A neutral Ge vacancy (site 1 of 10) in ordered Ge₀.₈₁₂₅Si₀.₁₈₇₅ (space group Cm, monoclinic) (32-atom cell) was studied in GGA-PBEsol, where its average outward movement of the atoms coordinating the defect site equals -0.282 Å and its maximum displacement of a host atom from its unrelaxed position equals 0.390 Å.
A nanosheet of tungsten sulfoselenide (space group C2/m, monoclinic) (1 layer) was studied in PET-OMAD-S+D3(BJ) (machine-learned potential), where its formation enthalpy equals -0.64 eV atom⁻¹.
A W atom occupying a Ti lattice site (next to 2 C and 4 N) in Ti₅CN₄ (space group I4/m, tetragonal) (1 in 15) was studied in TPSS (remark: doubtful: it includes the strain energy of another functional's geometry), where its substitutional energy equals 2.97 eV.
Pb₂MgMoO₆ (space group I4/m, tetragonal) was studied in GGA-PBEsol, where its cell volume per atom equals 12.4 Å3/atom.
Within GGA-PBEsol, CoAgAl₂ (space group P4mm, tetragonal) is found to have a lattice parameter a of 3.199 Å, a unit-cell edge length c of 5.518 Å, a calculated density of 6.493 g cm⁻³, a nearest-neighbor distance averaged over all atoms of 2.500 Å and a shortest interatomic distance of 2.443 Å.
Within PW91, a D0a MoNi₃(1 0 0) slab (4.2 Å film) is found to have a γ_surf of 2.36 J/m2.
Within PET-MAD-S 1.6 (machine-learned potential), Mg₂CuAuSn₂ (space group P4̄m2, tetragonal) is found to have a mixing energy relative to MgCuSn and MgAuSn in the F4̄3m structure of 2.010 meV atom⁻¹.
Within PET-OMat-S (machine-learned potential), a neutral Si vacancy in Ti₃C₂Si MAX phase (48-atom cell, from the pure elements) is found to have a formation energy E_f of 1.87 eV.